Calculated properties

formula  symmetry  theory  hole mass (harmonic mean over directions) [m_e]  energy of mixing from HgSnAs2 and ZnSnAs2 in the I-42d structure [meV/atom]
ZnHgSn2As4  I-4  HISS  0.072  3.798